Simulation summary

the gas-phase reaction SiMe3(NMe2) → SiMe3 + NMe2 by a collision-limit estimate on PBE0-D3(BJ) (remark: not checked against measurements) => log10 of the upper limit to the high-pressure-limit rate constant (s⁻¹) at 200 °C -21.7, log10 of the upper limit to the high-pressure-limit rate constant (s⁻¹) at 300 °C -14.5, log10 of the upper limit to the high-pressure-limit rate constant (s⁻¹) at 400 °C -9.5
gas-phase reaction NH2I → NH2 + I by a collision-limit estimate on ωB97M(2)//PBE0-D3(BJ) (remark: not checked against measurements) => log10 of the upper limit to the high-pressure-limit rate constant (s⁻¹) at 200 °C -4.1, log10 of the upper limit to the high-pressure-limit rate constant (s⁻¹) at 300 °C -0.6, log10 of the upper limit to the high-pressure-limit rate constant (s⁻¹) at 400 °C 1.9
gas-phase reaction Al(CF3)3 → Al(CF3)2 + CF3 by a collision-limit estimate on r2SCAN-D4//PBE0-D3(BJ) (remark: not checked against measurements) => log10 of the upper limit to the high-pressure-limit rate constant (s⁻¹) at 200 °C -11.5, log10 of the upper limit to the high-pressure-limit rate constant (s⁻¹) at 300 °C -6.0, log10 of the upper limit to the high-pressure-limit rate constant (s⁻¹) at 400 °C -2.2
gas-phase reaction As(hmds)3 → As(hmds)2 + hmds, hmds: bis(trimethylsilyl)amido by a collision-limit estimate on ωB97M-V//PBE0-D3(BJ) (remark: not checked against measurements) => log10 of the upper limit to the high-pressure-limit rate constant (s⁻¹) at 200 °C -2.4, log10 of the upper limit to the high-pressure-limit rate constant (s⁻¹) at 300 °C 2.2, log10 of the upper limit to the high-pressure-limit rate constant (s⁻¹) at 400 °C 5.4